{"formula": "Au4Cu2Ni", "sg": "I4/mmm, no. 139", "xc": "r2SCAN", "ωp [eV]": 5.56, "√⟨v_F²⟩ [×10⁵ m/s]": 6.94, "product of electrical resistivity ρ and carrier mean free path λ [×10⁻¹⁶ Ω m²]": 11.9, "ħω_p,min [eV]": 5.43, "ħω_p (max) [eV]": 5.63, "ρλ along the most favorable axis [×10⁻¹⁶ Ω m²]": 11.7}
{"formula": "Hf2WSi2", "sg": "P4/mbm", "xc": "r2SCAN", "ωp [eV]": 2.54, "√⟨v_F²⟩ [×10⁵ m/s]": 4.13, "product of electrical resistivity ρ and carrier mean free path λ [×10⁻¹⁶ Ω m²]": 33.4, "ħω_p,min [eV]": 2.43, "ħω_p (max) [eV]": 2.59, "ρλ along the most favorable axis [×10⁻¹⁶ Ω m²]": 33.3}
{"formula": "SnPd4Sr2As3", "sg": "P-4m2, no. 115", "xc": "r2SCAN", "ωp [eV]": 4.31, "√⟨v_F²⟩ [×10⁵ m/s]": 5.27, "product of electrical resistivity ρ and carrier mean free path λ [×10⁻¹⁶ Ω m²]": 14.6, "ħω_p,min [eV]": 3.69, "ħω_p (max) [eV]": 4.59, "ρλ along the most favorable axis [×10⁻¹⁶ Ω m²]": 13.1}
{"formula": "AuF", "sg": "Pnma, no. 62", "xc": "r²SCAN+rVV10", "ωp [eV]": 0.79, "√⟨v_F²⟩ [×10⁵ m/s]": 2.52, "product of electrical resistivity ρ and carrier mean free path λ [×10⁻¹⁶ Ω m²]": 233, "ħω_p,min [eV]": 0.33, "ħω_p (max) [eV]": 0.95, "ρλ along the most favorable axis [×10⁻¹⁶ Ω m²]": 145}
{"formula": "In2CuSeS3", "sg": "P1, no. 1", "xc": "r2SCAN", "ωp [eV]": 1.59, "√⟨v_F²⟩ [×10⁵ m/s]": 2.20, "product of electrical resistivity ρ and carrier mean free path λ [×10⁻¹⁶ Ω m²]": 46.5, "ħω_p,min [eV]": 1.43, "ħω_p (max) [eV]": 1.73, "ρλ along the most favorable axis [×10⁻¹⁶ Ω m²]": 40.1}
{"formula": "Y4ZnN3", "sg": "P63/mmc", "xc": "r2SCAN", "ωp [eV]": 2.90, "√⟨v_F²⟩ [×10⁵ m/s]": 4.52, "product of electrical resistivity ρ and carrier mean free path λ [×10⁻¹⁶ Ω m²]": 29.4, "ħω_p,min [eV]": 1.07, "ħω_p (max) [eV]": 3.48, "ρλ along the most favorable axis [×10⁻¹⁶ Ω m²]": 20.8}
{"formula": "PdAg3", "sg": "I4/mmm", "xc": "r2SCAN", "ωp [eV]": 7.41, "√⟨v_F²⟩ [×10⁵ m/s]": 11.7, "product of electrical resistivity ρ and carrier mean free path λ [×10⁻¹⁶ Ω m²]": 10.7, "ħω_p,min [eV]": 7.33, "ħω_p (max) [eV]": 7.57, "ρλ along the most favorable axis [×10⁻¹⁶ Ω m²]": 10.1}
{"formula": "Co3FeTi2", "sg": "P-3m1, no. 164", "xc": "r2SCAN", "ωp [eV]": 3.59, "√⟨v_F²⟩ [×10⁵ m/s]": 3.65, "product of electrical resistivity ρ and carrier mean free path λ [×10⁻¹⁶ Ω m²]": 14.9, "ħω_p,min [eV]": 3.24, "ħω_p (max) [eV]": 4.22, "ρλ along the most favorable axis [×10⁻¹⁶ Ω m²]": 11.7}
{"formula": "Al2CoMn", "sg": "I4/mmm, no. 139", "xc": "r2SCAN", "ωp [eV]": 3.07, "√⟨v_F²⟩ [×10⁵ m/s]": 3.37, "product of electrical resistivity ρ and carrier mean free path λ [×10⁻¹⁶ Ω m²]": 19.1, "ħω_p,min [eV]": 2.47, "ħω_p (max) [eV]": 3.33, "ρλ along the most favorable axis [×10⁻¹⁶ Ω m²]": 16.8}
{"formula": "Ir2NiCr2", "sg": "C2/m, no. 12", "xc": "r2SCAN", "ωp [eV]": 3.00, "√⟨v_F²⟩ [×10⁵ m/s]": 2.48, "product of electrical resistivity ρ and carrier mean free path λ [×10⁻¹⁶ Ω m²]": 14.9, "ħω_p,min [eV]": 2.61, "ħω_p (max) [eV]": 3.34, "ρλ along the most favorable axis [×10⁻¹⁶ Ω m²]": 12.0}
{"formula": "SnAg3Y4", "sg": "I4/mmm, no. 139", "xc": "r2SCAN", "ωp [eV]": 3.09, "√⟨v_F²⟩ [×10⁵ m/s]": 3.85, "product of electrical resistivity ρ and carrier mean free path λ [×10⁻¹⁶ Ω m²]": 20.9, "ħω_p,min [eV]": 2.87, "ħω_p (max) [eV]": 3.49, "ρλ along the most favorable axis [×10⁻¹⁶ Ω m²]": 17.0}
{"formula": "InZn2Rh4V", "sg": "P4/mmm, no. 123", "xc": "r2SCAN", "ωp [eV]": 3.05, "√⟨v_F²⟩ [×10⁵ m/s]": 4.03, "product of electrical resistivity ρ and carrier mean free path λ [×10⁻¹⁶ Ω m²]": 22.8, "ħω_p,min [eV]": 2.85, "ħω_p (max) [eV]": 3.42, "ρλ along the most favorable axis [×10⁻¹⁶ Ω m²]": 18.1}
{"formula": "Ni4AgZn5", "sg": "P4/mmm", "xc": "r2SCAN", "ωp [eV]": 6.21, "√⟨v_F²⟩ [×10⁵ m/s]": 7.63, "product of electrical resistivity ρ and carrier mean free path λ [×10⁻¹⁶ Ω m²]": 10.7, "ħω_p,min [eV]": 5.63, "ħω_p (max) [eV]": 7.24, "ρλ along the most favorable axis [×10⁻¹⁶ Ω m²]": 8.91}
{"formula": "NiCr15O24", "sg": "R3", "xc": "r²SCAN+U", "ωp [eV]": 0.26, "√⟨v_F²⟩ [×10⁵ m/s]": 0.27, "product of electrical resistivity ρ and carrier mean free path λ [×10⁻¹⁶ Ω m²]": 198, "ħω_p,min [eV]": 0.23, "ħω_p (max) [eV]": 0.33, "ρλ along the most favorable axis [×10⁻¹⁶ Ω m²]": 130}
{"formula": "PtSc2", "sg": "P-62m, no. 189", "xc": "r2SCAN", "ωp [eV]": 2.25, "√⟨v_F²⟩ [×10⁵ m/s]": 2.02, "product of electrical resistivity ρ and carrier mean free path λ [×10⁻¹⁶ Ω m²]": 23.1, "ħω_p,min [eV]": 1.67, "ħω_p (max) [eV]": 3.11, "ρλ along the most favorable axis [×10⁻¹⁶ Ω m²]": 15.4}
{"formula": "Ga4RhY", "sg": "Pmma, no. 51", "xc": "r2SCAN", "ωp [eV]": 2.98, "√⟨v_F²⟩ [×10⁵ m/s]": 4.34, "product of electrical resistivity ρ and carrier mean free path λ [×10⁻¹⁶ Ω m²]": 29.5, "ħω_p,min [eV]": 2.71, "ħω_p (max) [eV]": 3.16, "ρλ along the most favorable axis [×10⁻¹⁶ Ω m²]": 23.9}